HSE06 gives HgBe5S3Se3 [P3m1] a lowest optical phonon at the zone centre (negative if imaginary) of 32.43 cm⁻¹. PBEsol gives SnGeSeTe [P4mm] (at 4.5 GPa) (remark: without LO-TO splitting) a top optical phonon of 151 cm⁻¹.